DFT results

Calculations on a surface Hf atom (bonded to 6 O, and to Cl of the adsorbate; 1.8 Å below the adsorbate-free surface's top heavy atom; one of 3 alike) beside the adsorbed product of the step O-H* + MoCl5 → O-MoCl4* + HCl on hydroxylated monoclinic HfO2(-111), with 2.3 terminal OH and 2.3 bridging OH per nm² (coverage 0.76 per nm²) with PBEsol ΔSCF on r²SCAN+rVV10 geometries (remark: its lab check passed, but had no case like this; its calibration, in a metal, may not carry over; the product may have lower forms; less sure for a transition metal in a compound) yield a Hf 4f7/2 binding energy (referenced to the vacuum level of the adsorbate-free surface, calibrated to one measured line) of 21.18 eV.